Calculated properties

rev-vdW-DF2 gives trigonal As2Se5Sn2 (P-3m1) (P-3m1 configuration, 14% heteroatomic pairs) an energy relative to the P-3m1 order with 29% unlike pairs of 11.28 meV/atom.
DFT-HSE06 gives Sn2In2Te5 (P-3m1) (P-3m1 order with 0% unlike pairs) (remark: doubtful: it includes the strain energy of another functional's geometry) an energy relative to the P-3m1 order with 29% unlike pairs of 6.600 meV/atom.
LAK predicts that trigonal Bi2Ge2S5 (P3m1) (P3m1 configuration, 21% heteroatomic pairs) (remark: doubtful: it includes the strain energy of another functional's geometry) has an energy relative to the P-3m1 order with 29% unlike pairs of 71.95 meV/atom.
PET-OMAD-S (machine-learned potential) gives trigonal Bi2Pb2S5 (P3m1) (P3m1 configuration, 36% heteroatomic pairs) (remark: doubtful: it includes the strain energy of another functional's geometry) an energy relative to the P-3m1 order with 29% unlike pairs of 19.16 meV/atom.